Calculated properties

[r2SCAN] Sc5GaSi2 (I4/mcm): number of electrons outside the atoms per formula unit = 0.07
[r2SCAN with HSE06 band edges] β-AgVO3 (Cm), vanadium self-interstitial: trap level E_t − E_v (+5/+4) = 0.84 eV, trap level E_t − E_v (+4/+3) = 0.96 eV
[r2SCAN with spin–orbit coupling] NaMn(SCN)3·3H2O (P-3): MAE density = 0.0057 MJ/m³, MCA energy = 0.0094 meV per magnetic atom
[HSE06] glassy Si40N40O20, C-for-N substitution (remark: this method missed its lab check in oxides; a learned potential made the glass; only 2 of 6 sites gave a value): standard deviation of the site distribution of vertical levels for the +1 to 0 transition, referenced to the valence band top = 1.19 eV, standard deviation of the site distribution of vertical levels for the 0 to +1 transition, referenced to the valence band top = 0.70 eV